| compound | symmetry | case | theory | remark | result |
|---|---|---|---|---|---|
| GaAl2As3 | P3m1 | - | revPBE+D3(BJ) | - | volume per atom 22.6 A^3/atom |
| Ga2Al3BN6 | Cm | - | PET-MAD-S 1.6 (machine-learned potential) | without LO-TO splitting | highest-frequency Γ mode without LO–TO splitting 894 1/cm |
| SnGeSi2O8 | Amm2 | - | SevenNet-0 (machine-learned potential) | - | bulk modulus 240 GPa |
| Ge2BiSbTe5 | P1 | P1 order with 56% unlike pairs | r2SCAN meta-GGA | - | E_form -0.08 eV per atom |